Relaxed structures from a DFT study of a neutral S atom on Si's site in clean Si(001)-2×1, with its top layer of Ge

They can include metastable forms and reference structures, such as a clean host or a free molecule. Learned potentials proposed many of the starting structures, and made any amorphous part.

A slab (Ge16H32SSi207), relaxed in r2SCAN+rVV10 with the first 64 atoms held:
256
Lattice="15.3748 0 0 0 15.3748 0 0 0 32.5" pbc="T T F"
H 1.133 1.922 6
H 2.711 1.922 6
H 4.977 1.922 6
H 6.554 1.922 6
H 8.82 1.922 6
H 10.398 1.922 6
H 12.664 1.922 6
H 14.242 1.922 6
H 1.133 5.766 6
H 2.711 5.766 6
H 4.977 5.766 6
H 6.554 5.766 6
H 8.82 5.766 6
H 10.398 5.766 6
H 12.664 5.766 6
H 14.242 5.766 6
H 1.133 9.609 6
H 2.711 9.609 6
H 4.977 9.609 6
H 6.554 9.609 6
H 8.82 9.609 6
H 10.398 9.609 6
H 12.664 9.609 6
H 14.242 9.609 6
H 1.133 13.453 6
H 2.711 13.453 6
H 4.977 13.453 6
H 6.554 13.453 6
H 8.82 13.453 6
H 10.398 13.453 6
H 12.664 13.453 6
H 14.242 13.453 6
Si 0 1.922 6.968
Si 3.844 1.922 6.968
Si 7.687 1.922 6.968
Si 11.531 1.922 6.968
Si 0 5.766 6.968
Si 3.844 5.766 6.968
Si 7.687 5.766 6.968
Si 11.531 5.766 6.968
Si 0 9.609 6.968
Si 3.844 9.609 6.968
Si 7.687 9.609 6.968
Si 11.531 9.609 6.968
Si 0 13.453 6.968
Si 3.844 13.453 6.968
Si 7.687 13.453 6.968
Si 11.531 13.453 6.968
Si 0 0 8.327
Si 3.844 0 8.327
Si 7.687 0 8.327
Si 11.531 0 8.327
Si 0 3.844 8.327
Si 3.844 3.844 8.327
Si 7.687 3.844 8.327
Si 11.531 3.844 8.327
Si 0 7.687 8.327
Si 3.844 7.687 8.327
Si 7.687 7.687 8.327
Si 11.531 7.687 8.327
Si 0 11.531 8.327
Si 3.844 11.531 8.327
Si 7.687 11.531 8.327
Si 11.531 11.531 8.327
Si 1.922 0.003 9.685
Si 5.765 0.001 9.687
Si 9.609 0.001 9.682
Si 13.454 0.001 9.687
Si 1.922 3.844 9.682
Si 5.765 3.843 9.687
Si 9.609 3.843 9.681
Si 13.453 3.844 9.687
Si 1.922 7.685 9.681
Si 5.765 7.686 9.686
Si 9.609 7.686 9.68
Si 13.453 7.686 9.686
Si 1.922 11.53 9.683
Si 5.765 11.531 9.687
Si 9.609 11.531 9.681
Si 13.453 11.531 9.687
Si 1.922 1.927 11.043
Si 5.764 1.923 11.048
Si 9.609 1.923 11.039
Si 13.454 1.923 11.048
Si 1.922 5.765 11.039
Si 5.765 5.765 11.047
Si 9.609 5.765 11.036
Si 13.454 5.765 11.047
Si 1.922 9.605 11.037
Si 5.765 9.607 11.046
Si 9.609 9.608 11.035
Si 13.454 9.607 11.046
Si 1.922 13.453 11.039
Si 5.764 13.454 11.047
Si 9.609 13.454 11.037
Si 13.455 13.454 11.047
Si 0.004 1.927 12.407
Si 3.84 1.927 12.407
Si 7.692 1.922 12.401
Si 11.526 1.922 12.401
Si 0.005 5.764 12.403
Si 3.838 5.765 12.403
Si 7.693 5.764 12.399
Si 11.525 5.764 12.399
Si 0.006 9.603 12.4
Si 3.838 9.604 12.4
Si 7.693 9.607 12.397
Si 11.526 9.608 12.397
Si 0.006 13.454 12.404
Si 3.837 13.454 12.404
Si 7.692 13.456 12.399
Si 11.526 13.457 12.399
Si 0.013 0.004 13.763
Si 3.834 0.004 13.762
Si 7.698 0.002 13.761
Si 11.525 0.002 13.761
Si 0.001 3.849 13.771
Si 7.692 3.844 13.761
Si 11.52 3.845 13.76
Si 3.837 3.851 13.77
Si 0.011 7.683 13.765
Si 3.838 7.684 13.764
Si 7.699 7.686 13.757
Si 11.527 7.686 13.757
Si 0.01 11.524 13.756
Si 3.83 11.525 13.756
Si 7.691 11.53 13.752
Si 11.522 11.531 13.751
Si 1.924 0.003 15.144
Si 5.766 0.004 15.098
Si 9.613 0.004 15.138
Si 13.457 0.004 15.101
Si 1.919 3.844 15.143
Si 9.606 3.836 15.135
Si 13.44 3.85 15.114
Si 5.77 3.852 15.115
Si 1.925 7.684 15.143
Si 5.774 7.683 15.103
Si 9.614 7.687 15.132
Si 13.453 7.681 15.105
Si 1.92 11.525 15.137
Si 5.761 11.525 15.093
Si 9.606 11.539 15.122
Si 13.452 11.525 15.089
Si 5.763 9.603 16.45
Si 13.46 9.606 16.448
Si 5.755 13.448 16.434
Si 13.463 13.445 16.434
Si 1.921 1.926 16.514
Si 5.764 1.924 16.455
Si 9.606 1.924 16.513
Si 13.447 1.925 16.458
Si 1.924 5.763 16.511
Si 5.778 5.777 16.477
Si 9.61 5.761 16.495
Si 13.441 5.772 16.478
Si 1.924 9.605 16.509
Si 9.613 9.617 16.484
Si 1.922 13.447 16.5
Si 9.609 13.452 16.497
Si 3.873 1.927 17.844
Si 7.655 1.929 17.842
Si 11.554 1.928 17.848
Si 15.341 1.926 17.843
Si 3.874 5.761 17.848
Si 15.347 5.759 17.845
Si 3.876 9.608 17.842
Si 7.672 9.639 17.823
Si 11.555 9.641 17.822
Si 15.347 9.609 17.839
Si 3.87 13.448 17.831
Si 11.572 13.445 17.81
Si 15.349 13.441 17.83
Si 7.646 13.453 17.809
Si 7.693 5.759 17.863
Si 11.527 5.754 17.866
Si 3.915 3.845 19.214
Si 7.661 3.838 19.228
Si 11.58 3.837 19.24
Si 15.338 3.845 19.214
Si 3.896 7.684 19.198
Si 7.658 7.719 19.178
Si 11.547 7.719 19.17
Si 15.297 7.684 19.19
Si 3.91 11.531 19.197
Si 11.599 11.546 19.198
Si 15.344 11.526 19.203
Si 7.658 11.55 19.189
Si 3.868 15.37 19.188
Si 7.606 15.363 19.17
Si 11.565 15.354 19.167
Si 15.316 15.366 19.18
S 9.606 7.74 20.374
Si 9.629 11.497 20.447
Si 9.582 15.251 20.392
Si 9.619 3.714 20.503
Si 1.942 3.844 20.468
Si 1.902 7.69 20.466
Si 1.945 11.524 20.461
Si 1.898 15.371 20.454
Si 5.792 11.526 20.641
Si 5.736 15.365 20.633
Si 13.435 15.353 20.616
Si 5.793 3.848 20.674
Si 13.466 3.851 20.675
Si 5.78 7.685 20.671
Si 13.412 7.686 20.665
Si 13.473 11.514 20.656
Si 9.569 1.745 21.734
Si 1.92 1.915 21.801
Si 1.922 5.767 21.804
Si 1.928 9.608 21.813
Si 9.643 9.593 21.786
Si 9.597 13.397 21.801
Si 1.925 13.451 21.794
Si 5.77 1.902 22.032
Si 13.472 1.892 22.008
Si 5.792 9.612 22.039
Si 5.773 13.449 22.03
Si 13.461 13.45 22.027
Si 5.797 5.77 22.077
Si 13.429 5.772 22.075
Si 13.432 9.597 22.058
Si 9.599 5.141 22.331
Si 11.432 1.902 23.189
Si 0.078 1.779 23.305
Si 7.785 1.757 23.255
Si 3.77 2.048 23.295
Si 3.769 5.654 23.294
Si 0.078 5.907 23.303
Si 7.808 9.396 23.257
Si 0.071 9.463 23.305
Si 11.417 9.451 23.283
Si 3.786 9.734 23.301
Si 3.771 13.324 23.292
Si 11.459 13.316 23.279
Si 0.084 13.571 23.295
Si 7.764 13.575 23.31
Si 7.734 6.04 23.435
Si 11.481 6.026 23.417
Ge 8.641 11.49 23.997
Ge 2.911 -0.001 24.107
Ge 0.927 3.844 24.099
Ge 2.917 7.696 24.129
Ge 0.938 11.515 24.105
Ge 10.527 15.308 24.142
Ge 8.352 3.87 24.238
Ge 10.777 3.908 24.329
Ge 10.982 11.404 24.681
Ge 3.309 3.85 24.895
Ge 0.53 7.686 24.932
Ge 10.914 7.766 24.935
Ge 3.321 11.531 24.904
Ge 0.533 15.36 24.913
Ge 8.148 15.369 24.939
Ge 8.306 7.778 25.007

A slab (Ge16H32SSi207), relaxed in r2SCAN+rVV10 with the first 64 atoms held:
256
Lattice="15.3748 0 0 0 15.3748 0 0 0 32.5" pbc="T T F"
H 1.133 1.922 6
H 2.711 1.922 6
H 4.977 1.922 6
H 6.554 1.922 6
H 8.82 1.922 6
H 10.398 1.922 6
H 12.664 1.922 6
H 14.242 1.922 6
H 1.133 5.766 6
H 2.711 5.766 6
H 4.977 5.766 6
H 6.554 5.766 6
H 8.82 5.766 6
H 10.398 5.766 6
H 12.664 5.766 6
H 14.242 5.766 6
H 1.133 9.609 6
H 2.711 9.609 6
H 4.977 9.609 6
H 6.554 9.609 6
H 8.82 9.609 6
H 10.398 9.609 6
H 12.664 9.609 6
H 14.242 9.609 6
H 1.133 13.453 6
H 2.711 13.453 6
H 4.977 13.453 6
H 6.554 13.453 6
H 8.82 13.453 6
H 10.398 13.453 6
H 12.664 13.453 6
H 14.242 13.453 6
Si 0 1.922 6.968
Si 3.844 1.922 6.968
Si 7.687 1.922 6.968
Si 11.531 1.922 6.968
Si 0 5.766 6.968
Si 3.844 5.766 6.968
Si 7.687 5.766 6.968
Si 11.531 5.766 6.968
Si 0 9.609 6.968
Si 3.844 9.609 6.968
Si 7.687 9.609 6.968
Si 11.531 9.609 6.968
Si 0 13.453 6.968
Si 3.844 13.453 6.968
Si 7.687 13.453 6.968
Si 11.531 13.453 6.968
Si 0 0 8.327
Si 3.844 0 8.327
Si 7.687 0 8.327
Si 11.531 0 8.327
Si 0 3.844 8.327
Si 3.844 3.844 8.327
Si 7.687 3.844 8.327
Si 11.531 3.844 8.327
Si 0 7.687 8.327
Si 3.844 7.687 8.327
Si 7.687 7.687 8.327
Si 11.531 7.687 8.327
Si 0 11.531 8.327
Si 3.844 11.531 8.327
Si 7.687 11.531 8.327
Si 11.531 11.531 8.327
Si 5.765 -0.001 9.687
Si 9.61 -0.001 9.682
Si 13.454 -0.001 9.687
Si 1.922 3.844 9.683
Si 5.765 3.843 9.687
Si 9.609 3.843 9.681
Si 13.453 3.843 9.687
Si 1.922 7.69 9.681
Si 5.766 7.688 9.686
Si 9.609 7.688 9.68
Si 13.453 7.689 9.686
Si 1.922 11.531 9.682
Si 5.765 11.531 9.687
Si 9.609 11.532 9.681
Si 13.453 11.531 9.687
Si 1.922 15.372 9.685
Si 1.922 1.922 11.039
Si 5.764 1.921 11.047
Si 9.609 1.921 11.037
Si 13.455 1.921 11.047
Si 1.922 5.77 11.036
Si 5.764 5.767 11.046
Si 9.609 5.767 11.035
Si 13.454 5.768 11.045
Si 1.922 9.61 11.039
Si 5.765 9.61 11.047
Si 9.609 9.61 11.036
Si 13.454 9.61 11.047
Si 1.922 13.448 11.043
Si 5.764 13.452 11.048
Si 9.609 13.452 11.039
Si 13.454 13.452 11.048
Si 0.006 1.921 12.404
Si 3.837 1.921 12.404
Si 7.692 1.918 12.399
Si 11.526 1.919 12.399
Si 0.006 5.771 12.4
Si 3.837 5.772 12.4
Si 7.693 5.767 12.397
Si 11.525 5.767 12.397
Si 0.006 9.609 12.402
Si 3.839 9.611 12.403
Si 7.693 9.61 12.399
Si 11.525 9.611 12.399
Si 0.004 13.447 12.407
Si 3.84 13.448 12.407
Si 7.692 13.452 12.401
Si 11.526 13.452 12.401
Si 7.697 3.844 13.75
Si 11.527 3.845 13.752
Si 0.013 3.85 13.755
Si 3.833 3.851 13.755
Si 0.006 7.691 13.764
Si 3.832 7.692 13.765
Si 7.692 7.689 13.757
Si 11.52 7.689 13.757
Si 0.007 11.524 13.77
Si 3.842 11.525 13.771
Si 7.699 11.53 13.76
Si 11.527 11.53 13.761
Si 0.009 15.371 13.762
Si 3.831 15.371 13.762
Si 7.693 15.372 13.761
Si 11.52 15.373 13.761
Si 1.923 3.85 15.136
Si 5.767 3.85 15.089
Si 9.612 3.836 15.122
Si 13.458 3.85 15.092
Si 1.918 7.691 15.143
Si 5.766 7.693 15.105
Si 9.605 7.688 15.132
Si 13.445 7.692 15.102
Si 1.924 11.531 15.142
Si 5.779 11.524 15.113
Si 9.613 11.538 15.135
Si 13.449 11.522 15.114
Si 1.92 15.372 15.144
Si 5.761 15.371 15.101
Si 9.606 15.371 15.138
Si 13.452 15.371 15.098
Si 5.755 1.93 16.434
Si 13.463 1.927 16.435
Si 5.759 5.769 16.447
Si 13.455 5.772 16.45
Si 1.921 1.928 16.5
Si 9.609 1.923 16.497
Si 1.919 5.77 16.509
Si 9.606 5.758 16.484
Si 1.92 9.612 16.511
Si 5.778 9.603 16.477
Si 9.609 9.614 16.495
Si 13.441 9.598 16.476
Si 1.923 13.448 16.514
Si 5.771 13.449 16.457
Si 9.612 13.451 16.512
Si 13.455 13.45 16.454
Si 3.87 1.934 17.83
Si 7.646 1.93 17.809
Si 11.572 1.922 17.81
Si 15.349 1.927 17.831
Si 7.664 5.734 17.822
Si 11.547 5.736 17.822
Si 3.872 5.766 17.839
Si 15.342 5.767 17.842
Si 3.872 9.615 17.844
Si 15.344 9.614 17.847
Si 3.877 13.448 17.843
Si 7.663 13.446 17.847
Si 11.564 13.445 17.841
Si 15.345 13.448 17.844
Si 7.692 9.62 17.865
Si 11.526 9.616 17.863
Si 3.902 0.009 19.18
Si 7.653 0.02 19.165
Si 11.612 0.012 19.169
Si 15.351 0.005 19.187
Si 3.875 3.849 19.203
Si 7.619 3.829 19.198
Si 11.56 3.826 19.19
Si 15.309 3.844 19.197
Si 3.922 7.691 19.19
Si 7.673 7.655 19.171
Si 11.561 7.655 19.177
Si 15.323 7.691 19.197
Si 3.88 11.53 19.214
Si 7.638 11.537 19.239
Si 11.558 11.536 19.228
Si 15.304 11.53 19.214
Si 9.636 0.123 20.389
Si 9.589 3.877 20.448
S 9.614 7.633 20.374
Si 1.945 0.004 20.453
Si 1.899 3.85 20.462
Si 1.942 7.685 20.465
Si 1.901 11.531 20.469
Si 9.599 11.66 20.501
Si 5.783 0.022 20.614
Si 13.483 0.01 20.632
Si 13.426 3.849 20.642
Si 5.746 3.861 20.655
Si 5.807 7.688 20.665
Si 13.439 7.69 20.67
Si 5.753 11.523 20.674
Si 13.425 11.527 20.674
Si 9.649 13.629 21.731
Si 1.919 1.924 21.795
Si 9.621 1.975 21.798
Si 1.917 5.767 21.813
Si 9.577 5.779 21.79
Si 1.922 9.607 21.804
Si 1.923 13.46 21.8
Si 5.757 1.925 22.026
Si 13.445 1.926 22.03
Si 13.428 5.764 22.04
Si 5.746 13.483 22.007
Si 13.449 13.474 22.032
Si 5.787 5.778 22.059
Si 5.79 9.603 22.074
Si 13.423 9.604 22.076
Si 9.62 10.232 22.329
Si 7.786 13.475 23.187
Si 3.761 1.804 23.295
Si 11.453 1.8 23.308
Si 0.074 2.051 23.292
Si 7.761 2.058 23.276
Si 0.061 5.641 23.3
Si 3.773 5.91 23.306
Si 7.801 5.924 23.284
Si 11.413 5.979 23.26
Si 3.766 9.467 23.304
Si 0.076 9.723 23.295
Si 0.074 13.328 23.296
Si 3.766 13.596 23.304
Si 11.433 13.619 23.253
Si 7.738 9.348 23.417
Si 11.486 9.336 23.437
Ge 10.58 3.886 23.998
Ge 0.934 0.002 24.109
Ge 8.688 0.067 24.144
Ge 2.907 3.859 24.105
Ge 0.929 7.68 24.128
Ge 2.918 11.531 24.099
Ge 10.865 11.506 24.235
Ge 8.441 11.468 24.324
Ge 8.24 3.97 24.676
Ge 3.313 0.014 24.913
Ge 11.068 0.007 24.938
Ge 0.524 3.844 24.903
Ge 8.306 7.609 24.934
Ge 3.315 7.688 24.932
Ge 0.536 11.526 24.896
Ge 10.913 7.599 25.008

A slab (Ge16H32SSi207), relaxed in r2SCAN+rVV10 with the first 64 atoms held:
256
Lattice="15.3748 0 0 0 15.3748 0 0 0 32.5" pbc="T T F"
H 1.133 1.922 6
H 2.711 1.922 6
H 4.977 1.922 6
H 6.554 1.922 6
H 8.82 1.922 6
H 10.398 1.922 6
H 12.664 1.922 6
H 14.242 1.922 6
H 1.133 5.766 6
H 2.711 5.766 6
H 4.977 5.766 6
H 6.554 5.766 6
H 8.82 5.766 6
H 10.398 5.766 6
H 12.664 5.766 6
H 14.242 5.766 6
H 1.133 9.609 6
H 2.711 9.609 6
H 4.977 9.609 6
H 6.554 9.609 6
H 8.82 9.609 6
H 10.398 9.609 6
H 12.664 9.609 6
H 14.242 9.609 6
H 1.133 13.453 6
H 2.711 13.453 6
H 4.977 13.453 6
H 6.554 13.453 6
H 8.82 13.453 6
H 10.398 13.453 6
H 12.664 13.453 6
H 14.242 13.453 6
Si 0 1.922 6.968
Si 3.844 1.922 6.968
Si 7.687 1.922 6.968
Si 11.531 1.922 6.968
Si 0 5.766 6.968
Si 3.844 5.766 6.968
Si 7.687 5.766 6.968
Si 11.531 5.766 6.968
Si 0 9.609 6.968
Si 3.844 9.609 6.968
Si 7.687 9.609 6.968
Si 11.531 9.609 6.968
Si 0 13.453 6.968
Si 3.844 13.453 6.968
Si 7.687 13.453 6.968
Si 11.531 13.453 6.968
Si 0 0 8.327
Si 3.844 0 8.327
Si 7.687 0 8.327
Si 11.531 0 8.327
Si 0 3.844 8.327
Si 3.844 3.844 8.327
Si 7.687 3.844 8.327
Si 11.531 3.844 8.327
Si 0 7.687 8.327
Si 3.844 7.687 8.327
Si 7.687 7.687 8.327
Si 11.531 7.687 8.327
Si 0 11.531 8.327
Si 3.844 11.531 8.327
Si 7.687 11.531 8.327
Si 11.531 11.531 8.327
Si 1.923 0.003 9.684
Si 5.765 -0.001 9.686
Si 9.609 -0.002 9.68
Si 13.453 -0.001 9.686
Si 1.923 3.845 9.683
Si 5.766 3.843 9.686
Si 9.609 3.843 9.68
Si 13.453 3.844 9.688
Si 1.922 7.688 9.682
Si 5.765 7.689 9.686
Si 9.609 7.689 9.68
Si 13.452 7.688 9.687
Si 1.923 11.529 9.684
Si 5.765 11.532 9.687
Si 9.609 11.532 9.681
Si 13.452 11.53 9.688
Si 1.924 1.926 11.042
Si 5.763 1.921 11.044
Si 9.612 1.921 11.034
Si 13.455 1.922 11.046
Si 1.922 5.768 11.04
Si 5.763 5.767 11.044
Si 9.61 5.767 11.034
Si 13.453 5.767 11.048
Si 1.925 9.605 11.044
Si 5.763 9.61 11.047
Si 9.61 9.61 11.037
Si 1.919 13.453 11.037
Si 5.763 13.453 11.047
Si 9.608 13.453 11.037
Si 13.452 13.452 11.047
Si 13.451 9.607 11.051
Si 0.006 1.925 12.403
Si 3.843 1.926 12.408
Si 7.693 1.913 12.391
Si 11.526 1.917 12.397
Si 0.005 5.769 12.404
Si 3.841 5.769 12.404
Si 7.693 5.766 12.393
Si 11.522 5.767 12.401
Si 0.005 9.612 12.403
Si 3.844 9.606 12.413
Si 7.692 9.617 12.397
Si 11.52 9.609 12.407
Si 0.004 13.455 12.401
Si 3.834 13.453 12.399
Si 7.691 13.453 12.398
Si 11.523 13.452 12.4
Si 7.695 3.839 13.74
Si 7.698 7.69 13.749
Si 0.009 0.003 13.76
Si 3.83 0 13.758
Si 7.696 -0.001 13.758
Si 0.008 3.848 13.761
Si 11.527 3.845 13.754
Si 3.834 3.856 13.77
Si 0.011 7.691 13.762
Si 3.841 7.678 13.779
Si 11.523 7.682 13.77
Si 0.004 11.534 13.76
Si 3.826 11.534 13.762
Si 7.69 11.533 13.76
Si 11.516 11.532 13.763
Si 11.525 15.373 13.758
Si 1.921 0.004 15.139
Si 13.453 0.003 15.1
Si 1.919 3.849 15.144
Si 5.784 3.828 15.102
Si 9.598 3.811 15.118
Si 13.449 3.847 15.101
Si 1.922 7.698 15.146
Si 5.792 7.705 15.116
Si 9.593 7.704 15.142
Si 13.454 7.698 15.105
Si 1.913 11.538 15.14
Si 5.757 11.539 15.097
Si 9.6 11.535 15.138
Si 13.447 11.537 15.1
Si 5.763 15.368 15.093
Si 9.611 15.365 15.132
Si 5.748 1.91 16.445
Si 13.45 1.925 16.449
Si 9.678 5.741 16.434
Si 5.722 5.757 16.431
Si 13.445 5.773 16.444
Si 1.913 1.926 16.507
Si 9.616 1.909 16.502
Si 1.924 5.774 16.503
Si 1.913 9.62 16.512
Si 5.753 9.627 16.46
Si 9.608 9.62 16.517
Si 13.45 9.62 16.454
Si 1.915 13.458 16.507
Si 5.757 13.456 16.455
Si 9.605 13.452 16.508
Si 13.45 13.458 16.451
Si 3.861 1.928 17.837
Si 7.651 1.92 17.803
Si 11.56 1.925 17.837
Si 15.338 1.925 17.84
S 7.645 5.752 17.815
Si 15.34 5.777 17.845
Si 3.861 9.626 17.846
Si 7.65 9.636 17.833
Si 11.559 9.623 17.843
Si 15.338 9.618 17.846
Si 3.863 13.461 17.839
Si 7.651 13.464 17.834
Si 11.557 13.458 17.834
Si 15.34 13.46 17.839
Si 3.869 5.776 17.867
Si 11.557 5.768 17.858
Si 3.86 0.009 19.194
Si 7.614 0.015 19.2
Si 11.554 0.003 19.191
Si 15.304 0.005 19.2
Si 3.882 3.846 19.202
Si 7.647 3.793 19.211
Si 11.593 3.844 19.201
Si 15.335 3.85 19.193
Si 3.855 7.706 19.203
Si 11.558 7.7 19.195
Si 15.303 7.698 19.205
Si 3.892 11.547 19.208
Si 11.588 11.545 19.205
Si 15.339 11.542 19.2
Si 7.652 11.552 19.211
Si 7.601 7.809 19.295
Si 1.893 0.015 20.467
Si 9.582 0.019 20.453
Si 1.92 3.858 20.473
Si 9.622 3.895 20.451
Si 1.889 7.705 20.478
Si 9.6 7.687 20.478
Si 1.927 11.546 20.475
Si 9.623 11.552 20.47
Si 5.729 0.019 20.639
Si 13.42 0.006 20.644
Si 5.763 3.886 20.638
Si 13.472 3.853 20.651
Si 5.699 7.702 20.674
Si 13.422 7.695 20.652
Si 5.776 11.549 20.651
Si 13.471 11.542 20.652
Si 1.899 1.937 21.806
Si 9.561 1.953 21.769
Si 1.907 5.781 21.805
Si 9.586 5.782 21.827
Si 1.904 9.629 21.815
Si 9.59 9.626 21.797
Si 1.902 13.471 21.804
Si 9.589 13.48 21.807
Si 5.76 1.945 22.022
Si 13.436 1.926 22.032
Si 13.441 5.775 22.041
Si 5.745 9.633 22.048
Si 13.446 9.619 22.04
Si 5.747 13.476 22.038
Si 13.443 13.465 22.042
Si 5.745 5.784 22.056
Si 0.057 1.8 23.304
Si 7.751 1.828 23.285
Si 3.749 2.083 23.287
Si 11.412 2.066 23.254
Si 11.443 5.64 23.308
Si 3.74 5.657 23.305
Si 0.069 5.9 23.297
Si 7.746 5.913 23.308
Si 0.068 9.491 23.306
Si 7.754 9.507 23.291
Si 11.435 9.748 23.279
Si 3.742 9.77 23.311
Si 3.745 13.343 23.3
Si 11.439 13.332 23.306
Si 0.071 13.586 23.296
Si 7.746 13.609 23.298
Ge 2.895 0.026 24.09
Ge 10.556 0.009 24.077
Ge 0.915 3.847 24.115
Ge 8.602 3.866 24.125
Ge 2.895 7.712 24.115
Ge 10.576 7.695 24.089
Ge 0.905 11.538 24.146
Ge 8.604 11.559 24.102
Ge 0.526 0.007 24.906
Ge 8.196 0.033 24.893
Ge 10.983 3.837 24.903
Ge 3.293 3.862 24.913
Ge 0.525 7.692 24.906
Ge 8.209 7.716 24.9
Ge 10.971 11.533 24.893
Ge 3.285 11.562 24.921
